* aqueous conversion of [Mn(OH)4(H2O)2]⁻ (octahedral, quintet) to [Mn(OH)4(H2O)]⁻ (square pyramidal, quintet), balanced with H2O(l): r2SCAN-D4/SMD//B3LYP-D4 with no outer waters (remark: not checked against measurements; a structure keeps a stray imaginary mode) standard ΔG at 25 °C -10.7 kJ mol⁻¹
* aqueous conversion of [In(C4H4NO2)(H2O)5]²⁺ (octahedral, singlet, ligand bound by 1 amide N) to [In(C4H4NO2)(H2O)6]²⁺ (pentagonal bipyramidal, singlet, ligand bound by 1 amide N), balanced by liquid water; ligand, in any protonation state: succinimidate: PBE0-D3(BJ)/SMD//B3LYP-D4 with no outer waters (remark: not checked against measurements) standard ΔG at 25 °C 28.7 kJ mol⁻¹
* the aqueous conversion of [YF2(OH)(H2O)4] (capped octahedral, singlet) to [YF2(OH)(H2O)2] (trigonal bipyramidal, singlet), balanced by liquid water: r2SCAN-D4/SMD//B3LYP-D4 with no outer waters (remark: not checked against measurements) standard ΔG at 25 °C 11.7 kJ mol⁻¹
* aqueous conversion of [In(C2HO4)(H2O)6]²⁺ (pentagonal bipyramidal, singlet, ligand bound by 1 carboxyl O, protonated at carboxyl O) to [In(C2HO4)(H2O)5]²⁺ (octahedral, singlet, ligand bound by 1 carboxyl O, protonated at carboxyl O), balanced by liquid water; ligand, in any protonation state: oxalate: LC-ωPBE-D3(BJ)/SMD//B3LYP-D4 with no outer waters (remark: not checked against measurements) standard ΔG at 25 °C -26.6 kJ mol⁻¹
* aqueous conversion of [Pb(SO4)(H2O)3] (distorted seesaw, singlet, ligand bound by 1 sulfuryl O) to [Pb(SO4)(H2O)2] (trigonal pyramidal, singlet, ligand bound by 1 sulfuryl O), balanced by liquid water; ligand, in any protonation state: sulfate: PBE0-D3(BJ)/SMD//B3LYP-D4 with no outer waters (remark: not checked against measurements) standard ΔG at 25 °C -5.8 kJ mol⁻¹
* aqueous conversion of [Co(C2O4)2(H2O)2]²⁻ (octahedral, quartet, ligand bound by 4 carboxyl O) to [Co(C2O4)2(H2O)]²⁻ (trigonal bipyramidal, quartet, ligand bound by 4 carboxyl O), balanced by liquid water; ligand, in any protonation state: oxalate: LC-ωPBE-D3(BJ)/SMD//B3LYP-D4 with no outer waters (remark: not checked against measurements) standard ΔG at 25 °C 2.3 kJ mol⁻¹
* aqueous conversion of [Fe(C6H4O2)(OH)(H2O)3] (distorted octahedral, sextet, ligand bound by 2 phenolic O) to [Fe(C6H5O2)(OH)2(H2O)3] (octahedral, sextet, ligand bound by 1 phenolic O, protonated at phenolic O), balanced by liquid water; ligand, in any protonation state: catecholate: LC-ωPBE-D3(BJ)/SMD//B3LYP-D4 with no outer waters (remark: not checked against measurements) standard ΔG at 25 °C 22.0 kJ mol⁻¹
* aqueous conversion of [ZnF3(H2O)2]⁻ (trigonal bipyramidal, singlet) to [ZnF3(H2O)3]⁻ (octahedral, singlet), balanced with H2O(l): ωB97M-V/SMD//B3LYP-D4 with 12 explicit outer waters and a learned potential's vibrations (remark: not checked against measurements; unsure by about 10 kJ/mol) standard ΔG at 25 °C 4.0 kJ mol⁻¹